Compound & Symmetry & System & Theory & Remark & Result \\
\hline
gas-phase oxidative addition Rh(C2H4)2(acac) + N2H4 → Rh(C2H4)2(acac)(NH2)2 & - & acac: acetylacetonate & ωB97X-D3(BJ) & - & ΔS of reaction at 1 bar and 298 K -148.8 J/(mol K); vibrational zero-point term in Δ$_r$H -2.3 kJ/mol \\
reaction NiCl$_2$(g) + SiH$_2$Cl$_2$(g) → Ni(SiHCl$_2$)Cl(g) + HCl(g) & - & - & CCSD(T)//ωB97X-D3(BJ) & not checked against measurements; a large T1 diagnostic; an atom bridges the metal and another atom in the product & reaction enthalpy ΔH$_r$ (298 K) 58.1 kJ/mol \\
ZrBr$_4$* + AlH$_2$* → AlH$_2$Br* + ZrBr$_3$* on the Al-terminated D023 ZrAl$_3$(110) surface & - & - & r2SCAN+rVV10//rev-vdW-DF2 & this method puts whole depositions too far uphill & reaction energy for separately adsorbed reactants and products 0.25 eV \\
O-decorated N vacancy close to the interface of Si$_2$N$_2$O on Si(001) & - & d$_{int}$ = 0.2 Å (in Si, from interface #1) & r2SCAN & one site in one model; the same calculation in HSE06 missed its lab check & thermodynamic charge-state transition energy (+1/0) from the top of the silicon valence band 0.45 eV \\
TiN & Fm-3m & ordered alloy with Nb on 1 of 8 Ti sites, neutral Ti7NbN8 cell of symmetry Fm-3m, in tension along [100], other stresses relaxed & PBEsol & not checked against measurements; earlier instabilities weren't tested; the pure host has one before its peak; too small to tell from the k-mesh's error & ideal tensile strength change (σ$_{alloy}$ − σ$_{host}$)/σ$_{host}$ -0.7 % \\
(111)-oriented polar orthorhombic Hf$_{0.5}$Zr$_{0.5}$O$_2$ (space group Pca2_1) between short-circuited (0001)-oriented ruthenium electrodes & - & 6 cation planes thick, ordered alloy, hcp Ru strained to fit the film, abrupt single-domain model, polarization counted from cubic fluorite, with Mg in place of all the outermost cations and 1 O removed for each outermost cation at its top interface, polarized away from the top interface & RPBE on r2SCAN+rVV10 geometries & the same calculation in HSE06 missed its lab check & Φ$_n$ (P pointing away from the interface) 2.64 eV; electron injection barrier at the electrode to which the polarization points 1.75 eV; hole barrier height for polarization directed away from the interface 1.47 eV; p-type SBH (polarization into the interface) 2.36 eV \\
protolytic elimination of HF from NbF$_5$ + PH$_3$ to form Nb(PH$_2$)F$_4$ in the gas phase & - & - & PBE0-D3(BJ)//ωB97X-D3(BJ) & the same calculation in ωB97M-V missed its lab check on transition metals' reaction enthalpies & reaction enthalpy ΔH$_r$ (298 K) 108.2 kJ/mol \\
F⁻ attack on a SiH$_2$(GeH$_3$)-GeH$_3$ cluster representing SiGe with Si–Ge bond rupture in aqueous medium & - & associative pathway, 6 additional explicit waters, etchant concentration 1 mol/L & PBE0-D3(BJ)/SMD//B3LYP-D4 & this method missed its lab check & G(reactant complex) − G(separated reactants) at 25 °C 14.8 kJ/mol; ΔG$_{TS1}$ relative to the sum of the isolated reactants (Si–F bond making, T = 25 °C) 51.6 kJ/mol; G$_{rel}$ of the 1st intermediate (adduct, T = 25 °C, referenced to separated reactants) 45.4 kJ/mol; free energy of intermediate 2, with the bond cleaved and a new group on the centre, relative to the isolated reactants at 25 °C 80.0 kJ/mol; Gibbs free energy of intermediate 3 (bond cleaved, new group on the central atom) relative to the separated reactants at 25 °C 74.0 kJ/mol; Gibbs free energy of the fourth transition state (H transfer) relative to the separated reactants at 25 °C 84.8 kJ/mol \\
substitutional Se on the S site in a freestanding puckered GeS monolayer & - & - & rev-vdW-DF2 & - & preferred charge state when the Fermi level lies at the middle of the band gap 0.00 e \\
non-crystalline Ga-Zn oxide of metal composition Ga:Zn = 5:1 & - & O atom (bonded to 3 Ga; 3.26 Å from the defect) at an O vacancy (charge 0; the missing O was bonded to 2 Ga and 1 Zn; nearest metals Ga at 1.2 Å, Ga at 1.6 Å, Zn at 2.5 Å, Ga at 3.1 Å and Ga at 3.3 Å) & r2SCAN & such values missed their lab check; a learned potential made the glass & nuclear quadrupole coupling constant C_Q of ¹⁷O 5.77 MHz; electric-field-gradient (EFG) asymmetry η 0.39 \\
dissociation of adsorbed CH$_3$C(O)CHC(CH$_2$)O into adsorbed CH$_3$C(O)CHCCH$_2$ and adsorbed O on the Si-terminated (011) surface of PtSi (b < a < c setting) precovered with 15.8 Si per nm² & - & supercell area of 1.58 nm² & RPBE//rev-vdW-DF2 & the surface itself rearranges; the layer rearranges into a higher form than its reference, and a lower one may exist; the search may have missed a lower arrangement of the layer; the barrier may be too low, as DFT didn't follow the whole path; the clean surface was searched harder than the layer & TS energy shift, covered minus clean surface, gas-referenced -0.28 eV \\
Ga_Zn-doped cubic ZnS (F-43m) at 6.25% Zn-site occupancy (1.6×10^21 cm^-3) & - & neutral dopants on a regular lattice, r2SCAN cell of the dopant-free crystal, SOC off & HSE06 on r2SCAN geometries & not checked against measurements & magnetic moment per impurity atom 1 μB; Ga magnetic moment 0.31 μB; moment carried by the atoms neighbouring gallium 0.36 μB \\